DFT results

HSE06 predicts that Al₂SeS₂ (Cc) has an electron effective mass of 0.39 m₀.
r2SCAN gives a film with its surfaces parallel to the (101) planes of Pd-Au-Al compound PdAuAl₄ (~14 Å thick ({111} of the parent cubic lattice), outermost Al replaced by Sn) an average DOS within approximately ±0.2 eV of the Fermi level of 0.430 states/eV per atom.
HSE06 gives a Cl atom occupying a Te lattice site (site 3 of 6) in cadmium mercury zinc telluride CdHg₃Zn₂Te₆ (Pm) (1 out of 12) a computed widest band gap in the vicinity of the Fermi level of 0.593 eV and a computed energy separation between the highest filled and lowest empty states of 0.000 eV.
HSE06 gives the (010) surface of Ba4AsSe2 (Cmcm) (15.1 Å film) (remark: doubtful) an average DOS within approximately ±0.2 eV of the Fermi level of 0.496 states/eV per atom.
HSE06 predicts that AlGa₄P₄Sb (010) (Cm) (7.9 Å thin film) has an ionization potential (IP) of 5.67 eV.
PBEsol gives a film with its surfaces parallel to the (110) planes of Fe-Pt-Ni compound Fe₄PtNi (thickness t ≈ 8 Å (ordered-cell indices), Cu substitution at the outermost Fe sites) a mean nearest-neighbour (NN) spacing of 2.460 Å, a distance between the outermost atomic planes of 6.293 Å and a separation between a replacement atom and the closest atom in the rest of the thin film of 2.466 Å.
HSE06 gives a S atom occupying an O lattice site in AgNCO (R3̄) (1 out of 6) a substitutional energy of 0.71 eV.
BEEF-vdW gives a Pt atom occupying a Ru lattice site in Mg-La-Ru compound MgLa₄Ru (F4̄3m) (1 out of 4) a computed energy separation between the highest filled and lowest empty states of 0.000 eV.
HSE06 predicts that Nb substituting for Zr (site 2 of 2) in Zr3Ni4Bi2Sb2 (Fmm2) (1 in 9) has a computed widest band gap in the vicinity of the Fermi level of 0.600 eV and a computed energy separation between the highest filled and lowest empty states of 0.000 eV.
TM predicts that an Al atom occupying a Ga lattice site (5-fold site) in La-Zn-Ga compound LaZnGa₃ (I4mm) (1 out of 15) has an average DOS within approximately ±0.4 eV of the Fermi level of 0.272 states/eV per atom.
HSE06 predicts that Au₂SrSiTe₃Se (P1) has a heat of formation of -0.62 eV per atom.
AM05 gives a C atom occupying an O lattice site (site 3 of 3) in calcium vanadium oxide CaV₂O₆ (C2/m) (1 out of 18) a net spin magnetisation per cell of 2 Bohr magnetons.
MS0 gives a Sb atom occupying a Ta lattice site (next to 13 Ta and 1 Te) in a sheet of tantalum telluride Ta₅Te₂ (1 out of 20) an average DOS within approximately ±0.4 eV of the Fermi level of 0.626 states/eV per atom.
BLYP predicts that a film with its surfaces parallel to the (112̄0) planes of CuO₂Br (thickness t ≈ 9 Å (ordered-cell indices), Ag substitution at the outermost Cu sites) has an electron work function of 5.21 eV.
EAM (force field) gives the Ti-Ag compound Ti₄Ag₃ (I4/mmm) a volume per atom of 17.8 Å3/atom.
r2SCAN+D4+SOC predicts that a Cl atom occupying a Te lattice site (next to 4 Cd) in cadmium mercury telluride Cd₃Hg₂Te₅ (Cm) (1 out of 15) (remark: doubtful: it includes the strain energy of another functional's geometry) has a substitutional energy of 0.15 eV.